Pd2Se3 (#60), (010) surface plane, 9.8 Å thin film
functional: HSE06
DOS near E_F (about ±0.2 eV): 0.416 states/eV per atom

rutile VO2 (P42/mnm), Rh substituting for V, 1 in 8
functional: r²SCAN
DOS near E_F (about ±0.4 eV): 0.339 states/eV per atom
spin polarization near the Fermi level: 95.34 %
net spin magnetic moment per cell: 6 μ_B
largest single-site spin moment (m_max): 1.019 μ_B

Zr4RhGa (I422)
functional: BLYP
DOS near E_F (about ±0.4 eV): 1.072 states/eV per atom

Y2FeC2 (C2/m), neutral C vacancy (next to 1 Fe), 30-atom cell
functional: r2SCAN+rVV10
DOS near E_F (about ±0.4 eV): 0.503 states/eV per atom
spin polarization near the Fermi level: -25.97 %
net spin magnetic moment per cell: 8.928 μ_B
largest single-site spin moment (m_max): 2.252 μ_B

ordered Mg0.75Cd0.25Te (#115), substitutional Sb on the Te site (Sb_Te) (next to 2 Cd and 2 Mg), substituted fraction x = 1/16
functional: SCAN+rVV10
remark: doubtful
net spin magnetic moment per cell: 0.334 μ_B
largest single-site spin moment (m_max): 0.081 μ_B

CoCl3 (R-3), sheet, 2 layers
functional: MVS
EA: 5.71 eV

Nb12Cu3Pb (Fm-3)
functional: PET-MAD-S 1.6 (machine-learned potential)
bulk elastic modulus: 136 GPa

CaSnS2 (#129), (100) surface plane, 8.1 Å thin film
functional: HSE06
mean NN distance: 2.643 Å
slab thickness d between the centres of the outermost atoms: 7.986 Å
separation of the closest pair of atoms: 2.537 Å

SrZrO3 (#15)
functional: HSE06
calculated band gap: 5.75 eV

HfRuPdGa (#119), (100) surface plane, 10.5 Å thin film
functional: GGA-PBEsol
DOS near E_F (about ±0.2 eV): 0.531 states/eV per atom

TiRhP (#189)
functional: MS-PBEl
remark: doubtful: it includes the strain energy of another functional's geometry
ΔH_f: -1.13 eV atom⁻¹

Sr3SiCl2 (#71), (100) surface plane, 12.2 Å thin film
functional: HSE06
EA: 2.02 eV

MgZn2Se2Te (#44), substitutional Bi on the Mg site (Bi_Mg), substituted fraction x = 1/5
functional: HSE06
calculated maximum gap around the Fermi energy: 0.950 eV
calculated energy gap between occupied and unoccupied states: 0.950 eV
net spin magnetic moment per cell: 1 μ_B
largest single-site spin moment (m_max): 0.320 μ_B

zircon-type YVO4, substitutional Bi on the vanadium site (Bi_V), substituted fraction x = 1/6
functional: HSE06
unit-cell parameter a: 7.163 Å
c lattice constant: 6.379 Å
mean distance between the dopant and its 4 nearest neighbours: 1.947 Å
relative change in volume per atom: 2.992 %

Mo2Zn9Al3 (#164), neutral vacant Zn site (Va_Zn) (next to 2 Mo and 8 Zn), cell size N_atoms = 42
functional: r2SCAN+rVV10
DOS near E_F (about ±0.4 eV): 0.209 states/eV per atom

SrAgIn2Sn (#107), (100) surface plane, 6.9 Å thin film
functional: BEEF-vdW
remark: doubtful: it includes the strain energy of another functional's geometry
surface energy σ: 0.51 J/m2